{"compound": "monoclinic Cu3GeO4", "space_group": "C2/m", "method": "rev-vdW-DF2", "volume [Å³/atom]": 12.4}
{"compound": "rhombohedral HfSiC2", "space_group": "R3m", "method": "PBE", "static dielectric constant": 16.7}
{"compound": "orthorhombic Rh2Sn", "space_group": "Pnma", "system": "[010] axis strained by +2%, remaining dimensions unchanged", "method": "PET-OMat-S (machine-learned potential)", "energy relative to the unstrained cell [meV/atom]": 4.757, "uniaxial stress, positive in tension [GPa]": 4.659}
{"compound": "Mn5Ga2C3", "space_group": "R3m", "method": "PBE", "largest spin moment on one atom [μB]": 2.210}
{"compound": "AgNiF4", "space_group": "Cmmm", "method": "r2SCAN", "theoretical band gap [eV]": 0.00}
{"compound": "Pb3GeSSe2Te", "system": "sheet, +0.75% uniaxial strain along a shortest lattice vector", "method": "PBEsol", "hole mass (harmonic mean over directions) [m_e]": 0.266}
{"compound": "rhombohedral AgInTe2", "space_group": "R3m", "method": "MACE-MPA-0 (machine-learned potential)", "shear modulus (Hill average) [GPa]": 7.20, "Young's modulus (Hill average) [GPa]": 20.18, "elastic constant C11 [GPa]": 49.59, "elastic constant C12 [GPa]": 31.10, "elastic constant C13 [GPa]": 23.27, "elastic constant C33 [GPa]": 54.37}
{"compound": "tetragonal Mg3In2O5F2", "space_group": "I4/mmm", "method": "SevenNet-l3i5 (machine-learned potential)", "formation energy [eV/atom]": -1.93}
{"compound": "Sr2TiSnO6", "space_group": "I4/m", "method": "r2SCAN", "theoretical band gap [eV]": 3.60}
{"compound": "Bi2Te3", "space_group": "C2/c", "expt.": "Bi2Te3 (rhombohedral): band gap 0.15 eV (approximate)", "method": "HSEsol", "theoretical band gap [eV]": 0.37}
{"compound": "Li2SnGa2As", "space_group": "P3m1", "method": "PET-OMAD-S (machine-learned potential)", "remark": "without LO-TO splitting", "highest zone-center phonon frequency [cm-1]": 253}
{"compound": "cubic Li3La", "space_group": "Fm-3m", "method": "r2SCAN", "lattice constant a [Å]": 7.516, "density [g/cm³]": 2.498, "mean distance to the nearest neighbour [Å]": 3.255, "shortest distance from La to another atom [Å]": 3.255}